First-principles data

baddeleyite (zirconia), nearest-neighbor N_O–F_O pair, charge -1, spin 1/2, on the O site with 4 Zr at a mean 2.21 Å and the O site with 3 Zr at a mean 2.09 Å, about C1 symmetry, nucleus: Zr with 7 O at 2.08 to 2.26 Å, 3.24 Å from the atom with the most spin / DD-PBE0 on HSE06 geometries (remark: not checked against measurements) / quadrupole coupling eQVzz/h of ⁹¹Zr -15.1 MHz
HfZrO4 (HZO) in Pc, #7, nearest-neighbor Y_Hf–F_O pair, polar orthorhombic phase, Hf and Zr in alternate (001) planes, charge +1, spin 1/2, on the O site with 2 Hf and 1 Zr at a mean 2.11 Å, about C1 symmetry, nucleus: Zr with 7 O at 2.09 to 2.26 Å, 2.12 Å from the atom with the most spin / r2SCAN on HSE06 geometries (remark: a lower, rearranged state exists; the sign means little, as η is near 1) / quadrupole coupling eQVzz/h of ⁹¹Zr -15.4 MHz